First-principles data

We ran DFT-HSE06 on the calcium–hafnium complex (Ca_Al–Hf_Al) in corundum (Al2O3) (charge +1, spin 1/2, about C1 symmetry, nucleus: Al with 6 O at 1.79 to 2.18 Å, 2.18 Å from the atom with the most spin) and found that its e²qQ/h of ²⁷Al is -6.82 MHz, its quadrupole asymmetry parameter is 0.82, its N↑ − N↓ in the atom's Voronoi cell is -0.007 electrons, its PAW-sphere s spin population of the atom is -0.003 electrons, its l = 1 component of the spin population in the atom's PAW sphere is -0.004 electrons and its d-projected spin magnetization within the atom's PAW sphere is -0.001 electrons.
We ran DFT-HSE06 on the yttrium–nitrogen complex (Y_Al–N_i) in AlN (charge +2, spin 1/2, about C1 symmetry, nucleus: Al with 4 N at 1.82 to 1.96 Å, 2.79 Å from the atom with the most spin) and found that its e²qQ/h of ²⁷Al is 19.6 MHz, its quadrupole asymmetry parameter is 0.23, its N↑ − N↓ in the atom's Voronoi cell is 0.027 electrons, its PAW-sphere s spin population of the atom is 0.003 electrons, its l = 1 component of the spin population in the atom's PAW sphere is 0.015 electrons and its d-projected spin magnetization within the atom's PAW sphere is 0.008 electrons.